Computed values

MACE-MPA-0 (machine-learned potential) predicts that Nb₂TiVO₈ (#8) (remark: without LO-TO splitting) has a highest optical phonon frequency at Γ of 754 cm^-1.
PBEsol gives ZrNi3 (Pm-3m) (on the lattice of TiNi3) a Voigt-Reuss-Hill Poisson ratio ν_VRH of 0.333, a polycrystalline P-wave velocity of 6.843 km s⁻¹, a polycrystalline shear wave velocity of 3.428 km s⁻¹ and a θ_D^el of 510.3 K.
MS2 predicts that RhAl2 (P4/mmm) has a N(E) within ~0.2 eV of E_F of 0.414 states/eV per atom and a ⟨v_F⟩ of 7.402 10⁵ m/s.
PET-OMat-S (machine-learned potential) gives GaAlNP (P3m1) (+3% shear strain between [11-20] and [1-100]) an energy difference ΔE with respect to the unstrained lattice of 2.851 meV/atom and a shear component of the stress tensor of 1.967 GPa.